Calculated properties

Q: What does r2SCAN+rVV10 give for MgSn2Sb2 (Cmc21, No. 36)?
A: The first-step O2 uptake by mass is 3.2 %.

Task: estimate the r2SCAN+rVV10 result for Cu3NbTe4 (P-42m, No. 111).
Answer: first-step O2 uptake by mass 5.0 %

Task: estimate the r2SCAN+rVV10 result for MoS4 (Pm, No. 6).
Answer: first-step O2 uptake by mass 28.5 %

Task: estimate the r2SCAN+rVV10 result for CuSe (P21/c, No. 14).
Answer: first-step O2 uptake by mass 5.6 %

Q: What does r2SCAN+rVV10 give for PbWS4 (I41/a)?
A: The first-step O2 uptake by mass is 9.2 %.